Computed values

formula; space group; case; functional; atomic volume [Å3/atom]
RbScGeBr5Cl; P1; -; DFT (PBEsol); 34.7
ScGaAlN3; I4mm; +3% biaxial strain in the (110) plane; DFT (PBEsol); 10.1